First-principles data

Crystal & System & Theory & ν$_{anh}$(0→1) of the uncoupled mode [cm⁻¹] & Anharmonic wavenumber of the first overtone [cm⁻¹] & ν$_{anh}$(0→1) with D replacing H [cm⁻¹] & Frequency ratio r = ω_H/ω$_{D}$ including anharmonicity & Relative frequency shift due to anharmonicity Δν$_{anh}$/ν$_{harm}$ [%] \\
\hline
B3 AlAs & C on the As site neighboring a H interstitial, charge 0, C3v symmetry, local vibrational mode: the highest of 9, mainly a stretch of C-H & r2SCAN meta-GGA & 2545 & 4953 & 1892 & 1.346 & -5.4 \\